Calculated properties

According to transition-state theory on optB88-vdW//r2SCAN+rVV10, the reaction Ru(tmm)(CO)3 → Ru(tmm)(CO)2* + CO (Ru(tmm)(CO)3 = tricarbonyl(trimethylenemethane)ruthenium) at a full inhibitor layer of methanesulfonic acid (bound by MeSO3H + OH* → CH3SO3* + H2O; 0.7 per nm²) on methylated amorphous SiO2 (a model of SiOCH), with 2.8 Si-CH3 and 1.4 OH per nm² (1.45 nm² cell, gas at 10 Pa) (remark: not checked against measurements; one patch of a glass that a learned potential made; the slab may have a lower form; with estimated vibrations) has a log10 of the net rate per site in s⁻¹ at 150 °C, for this reaction in the absence of competing ones of -14.3, a log10 of the net rate per site in s⁻¹ at 250 °C, for this reaction in the absence of competing ones of -11.7 and a log10 of the net rate per site in s⁻¹ at 350 °C, for this reaction in the absence of competing ones of -9.9.